Calculated properties

optB86b-vdW predicts that an anti-aligned MgBr$_2$-on-HfSe$_2$ bilayer in the AbC AcB registry (stacking listed bottom to top, anions in uppercase, layers strained to a common in-plane lattice constant) (remark: not checked against measurements) has a potential step ΔV (upper minus lower vacuum) of 130.9 mV, an interlayer C-mode frequency (rigid-layer approximation) of 14.3 cm-1 and an interlayer breathing frequency ω$_{LB}$ in the rigid-layer model of 29.6 cm-1.

optB86b-vdW predicts that a SnSSe (S-Sn-Se from the bottom) on SnS$_2$ bilayer midway between AbC AbC and AbC BcA stacking (stacking listed bottom to top, anions in uppercase, layers strained to a common in-plane lattice constant) (remark: not checked against measurements) has a potential step ΔV (upper minus lower vacuum) of 330.3 mV.

optB86b-vdW gives a ZrSSe (Se-Zr-S from the bottom) on HfSe$_2$ bilayer with both layers on AbC sites (stacking listed bottom to top, anions in uppercase, layers strained to a common in-plane lattice constant) (remark: not checked against measurements) a potential step ΔV (upper minus lower vacuum) of -13.4 mV, an interlayer C-mode frequency (rigid-layer approximation) of 18.2 cm-1 and an interlayer breathing frequency ω$_{LB}$ in the rigid-layer model of 32.7 cm-1.

HSE06-D3(BJ) on r2SCAN+rVV10 geometries gives a parallel bilayer of GaSe in AbbA BccB stacking (under a vertical pressure of 1 GPa, sites lettered from the bottom, anions in capitals) (remark: not checked against measurements) a potential step ΔV (upper minus lower vacuum) of -23.2 mV.

optB86b-vdW gives a bilayer of PtSSe (Se-Pt-S from the bottom) on ZrS2 midway between AbC AbC and AbC BcA stacking (sites lettered from the bottom, anions in capitals, strained to a common lattice) (remark: not checked against measurements) a potential step ΔV (upper minus lower vacuum) of -596.1 mV.

HSE06-D3(BJ) on r2SCAN+rVV10 geometries gives a parallel bilayer of CdI2-type ZnCl2 on HfS2 in AbC CaB stacking (stacking listed bottom to top, anions in uppercase, layers strained to a common in-plane lattice constant) (remark: not checked against measurements) a potential step ΔV (upper minus lower vacuum) of 65.0 mV.

rev-vdW-DF2 gives SnSSe (Se-Sn-S from the top) on ZrS$_2$ halfway between AbC AcB and AbC BaC stacking (stacking listed bottom to top, anions in uppercase, layers strained to a common in-plane lattice constant) (remark: not checked against measurements) a potential step ΔV (upper minus lower vacuum) of 333.0 mV.

HSE06-D3(BJ) on r2SCAN+rVV10 geometries gives a bilayer of boron phosphide on MoSSe (S-Mo-Se from the bottom) in AbA Cb stacking (stacking listed bottom to top, anions in uppercase, layers strained to a common in-plane lattice constant) (remark: not checked against measurements) a potential step ΔV (upper minus lower vacuum) of 955.7 mV.

optB86b-vdW gives a ZrSSe (S-Zr-Se from the bottom) on ZrSe$_2$ bilayer midway between AbC AbC and AbC BcA stacking (stacking listed bottom to top, anions in uppercase, layers strained to a common in-plane lattice constant) (remark: not checked against measurements) a potential step ΔV (upper minus lower vacuum) of -59.5 mV.

optB86b-vdW gives a bilayer of GaSe-type GaInSe2 (Se-Ga-In-Se from the bottom) on SnSe2 midway between AbC AccA and AbC BaaB stacking (sites lettered from the bottom, anions in capitals, strained to a common lattice) (remark: not checked against measurements) a potential step ΔV (upper minus lower vacuum) of -149.9 mV.

HSE06-D3(BJ) on r2SCAN+rVV10 geometries predicts that a bilayer of GaSe-type In2SeTe (Se-In-In-Te from the bottom) midway between AbbA BccB and AbbA CaaC stacking (sites labeled bottom to top, uppercase for anions and lowercase for cations) (remark: not checked against measurements) has a potential step ΔV (upper minus lower vacuum) of 520.8 mV.

HSE06-D3(BJ) on r2SCAN+rVV10 geometries predicts that a bilayer of HfSSe (Se-Hf-S from the bottom) on HfSe2 in AbC CbA stacking (sites lettered from the bottom, anions in capitals, strained to a common lattice) (remark: not checked against measurements) has a potential step ΔV (upper minus lower vacuum) of 68.5 mV.

HSE06-D3(BJ) on r2SCAN+rVV10 geometries gives a parallel bilayer of GaSe-type AlSe on SnS2 midway between AbC AbbA and AbC BccB stacking (stacking listed bottom to top, anions in uppercase, layers strained to a common in-plane lattice constant) (remark: not checked against measurements) a potential step ΔV (upper minus lower vacuum) of 42.4 mV.

optB86b-vdW predicts that a parallel bilayer of H-WTe2 on ZrS2 in AbC BcB stacking (stacking listed bottom to top, anions in uppercase, layers strained to a common in-plane lattice constant) (remark: not checked against measurements; rough, as the gap is nearly or fully closed) has a potential step ΔV (upper minus lower vacuum) of 568.3 mV, an interlayer C-mode frequency (rigid-layer approximation) of 14.3 cm-1 and an interlayer breathing frequency ω$_{LB}$ in the rigid-layer model of 32.7 cm-1.

optB86b-vdW gives a bilayer of BiTeI (Te-Bi-I from the bottom) in AbC BaC stacking (sites labeled bottom to top, uppercase for anions and lowercase for cations) (remark: not checked against measurements) a potential step ΔV (upper minus lower vacuum) of -807.2 mV, an interlayer C-mode frequency (rigid-layer approximation) of 12.1 cm-1 and an interlayer breathing frequency ω$_{LB}$ in the rigid-layer model of 21.1 cm-1.

optB86b-vdW predicts that a bilayer of SnSSe (Se-Sn-S from the bottom) on PtSe2 in AbC AbC stacking (sites lettered from the bottom, anions in capitals, strained to a common lattice) (remark: not checked against measurements) has a potential step ΔV (upper minus lower vacuum) of -203.7 mV, an interlayer C-mode frequency (rigid-layer approximation) of 18.7 cm-1 and an interlayer breathing frequency ω$_{LB}$ in the rigid-layer model of 26.1 cm-1.

HSE06-D3(BJ) on r2SCAN+rVV10 geometries gives a ZrSSe monolayer on a GaSe monolayer in AbbA BcA stacking, with ZrSSe ordered Se-Zr-S from the bottom (stacking listed bottom to top, anions in uppercase, layers strained to a common in-plane lattice constant) (remark: not checked against measurements) a potential step ΔV (upper minus lower vacuum) of 4.0 mV.

HSE06-D3(BJ) on r2SCAN+rVV10 geometries predicts that a bilayer of α-In2Se3-type Al2Te3 (fourfold side down) in AbBcA AcCbA stacking (sites labeled bottom to top, uppercase for anions and lowercase for cations) (remark: not checked against measurements; rough, as the gap is nearly or fully closed) has a potential step ΔV (upper minus lower vacuum) of -2832.2 mV.

HSE06-D3(BJ) on r2SCAN+rVV10 geometries gives a bilayer of SnSSe (S-Sn-Se from the bottom) in AbC CbA stacking (sites labeled bottom to top, uppercase for anions and lowercase for cations) (remark: not checked against measurements) a potential step ΔV (upper minus lower vacuum) of 654.7 mV.